| formula | space group | case | theory | remark | result |
|---|---|---|---|---|---|
| 4H-SiC | P63mc | As on Si's site next to a vacancy of C, 4H polytype, charge 0, spin 1/2, on the hexagonal site of Si and the quasi-cubic site of C, about Cs symmetry, nucleus: Si with 3 C at 1.87 to 1.98 Å, 3.04 Å from the atom with the most spin, mean of 2 alike | HSE06 | - | net unpaired spin inside the atomic Voronoi polyhedron 0.077 electrons; s contribution to the site's PAW-sphere spin magnetisation 0.004 electrons; p contribution to the site's PAW-sphere spin magnetisation 0.009 electrons; d contribution to the site's PAW-sphere spin magnetisation 0.011 electrons |
| ordered Hf0.5Zr0.5O2 | Pc | oxygen divacancy (VO–VO), polar orthorhombic phase, Hf and Zr in alternate (001) planes, charge +1, spin 1/2, on the O site with 1 Hf and 2 Zr at a mean 2.11 Å and the O site with 2 Hf and 2 Zr at a mean 2.19 Å, about C1 symmetry, nucleus: Hf with 7 O at 2.04 to 2.26 Å, 6.5 Å from the atom with the most spin | PBEsol on HSE06 geometries | - | net unpaired spin inside the atomic Voronoi polyhedron 0.005 electrons |
| monoclinic HfO2 | P21/c | Si on Hf's site next to interstitial O, charge -1, spin 1/2, about C1 symmetry, nucleus: Hf with 7 O at 2.04 to 2.27 Å, 2.14 Å from the atom with the most spin | PBEsol on HSE06 geometries | this charge is never the stable one | net unpaired spin inside the atomic Voronoi polyhedron -0.005 electrons |
| elemental silicon (Si) | - | interstitial Hf (Hf(i)), charge +2, spin 1, about C3v symmetry, nucleus: Si with 4 Si at 2.35 to 2.52 Å and 1 Hf at 2.78 Å, 2.78 Å from the atom with the most spin, mean of 3 alike | PBEsol on HSE06 geometries | the ground state is unsure | net unpaired spin inside the atomic Voronoi polyhedron 0.071 electrons |
| beta-Si3N4 | P63/m | Ti on Si's site next to interstitial H, charge -2, spin 1/2, about Cs symmetry, nucleus: Ti with 1 H at 1.78 Å and 4 N at 1.93 to 2.07 Å, part of the defect and with the most spin | DD-PBE0 on HSE06 geometries | - | net unpaired spin inside the atomic Voronoi polyhedron 0.837 electrons |
| zinc-blende Si0.5Ge0.5 | - | Si self-interstitial (Si(i)), an ordered alloy, charge +1, spin 1/2, about C1 symmetry, nucleus: Si with 4 Ge at 2.38 to 2.40 Å, 3.47 Å from the atom with the most spin | DD-PBE0 on HSE06 geometries | this charge is never the stable one; sensitive to the k-mesh | net unpaired spin inside the atomic Voronoi polyhedron 0.019 electrons |
| low quartz (silicon dioxide) | - | C–Ge defect pair (CSi–GeSi), charge -1, spin 1/2, about C1 symmetry, nucleus: O with 1 Si at 1.60 Å and 1 Ge at 1.90 Å, 1.9 Å from the atom with the most spin | r2SCAN on HSE06 geometries | this charge is never the stable one | net unpaired spin inside the atomic Voronoi polyhedron 0.182 electrons |
| hafnon (hafnium orthosilicate) | - | missing Hf atom (VHf), charge -3, spin 1/2, about Cs symmetry, nucleus: Hf with 8 O at 2.08 to 2.30 Å, 4.23 Å from the atom with the most spin | DD-PBE0 on HSE06 geometries | this charge is never the stable one | net unpaired spin inside the atomic Voronoi polyhedron 0.000 electrons |
| anatase titania | - | substitutional Cu on the Ti site (CuTi), charge -1, spin 1, about D2d symmetry, nucleus: Ti with 6 O at 1.90 to 2.01 Å, 3.01 Å from the atom with the most spin, mean of 4 alike | DD-PBE0 on HSE06 geometries | - | net unpaired spin inside the atomic Voronoi polyhedron -0.003 electrons |
| monoclinic ZrO2 | P21/c | Fe on Zr's site, charge +1, spin 5/2, about C1 symmetry, nucleus: Zr with 7 O at 2.04 to 2.29 Å, 3.15 Å from the atom with the most spin | DD-PBE0 on HSE06 geometries | - | net unpaired spin inside the atomic Voronoi polyhedron 0.000 electrons |
| disilicon dinitride oxide (Si2N2O) | Cmc2_1 | oxygen–silicon divacancy (VO–VSi), charge 0, spin 1, about C1 symmetry, nucleus: Si with 1 O at 1.62 Å and 3 N at 1.70 to 1.74 Å, 3.4 Å from the atom with the most spin | HSE06 | the ground state is unsure | net unpaired spin inside the atomic Voronoi polyhedron 0.004 electrons; s contribution to the site's PAW-sphere spin magnetisation -0.004 electrons; p contribution to the site's PAW-sphere spin magnetisation -0.005 electrons; d contribution to the site's PAW-sphere spin magnetisation 0.007 electrons |